Simulation summary

Within r2SCAN+rVV10, CaMg₂Sb₂(0001) (P3̄m1) on top of BaAgSb(112̄0) (P6₃/mmc) is found to have a work of separation of 0.90 J/m², a shortest distance across of 2.81 Å and an interface dipole of 0.09 eV.